cubic Y2O3 (Ia-3, no. 206), complex formed by Ca substituting for Y and Zr substituting for Y, S = 1/2 center of charge +1 and roughly C1 symmetry, on one Y site coordinated by 6 O at 2.28 Å on average and another by 6 O at 2.28 Å on average
functional: HSE06
net spin on all the Ca atoms: 0.00 electrons
net spin on all the O atoms: 1.02 electrons
net spin on all the Y atoms: -0.02 electrons
net spin on all the Zr atoms: 0.00 electrons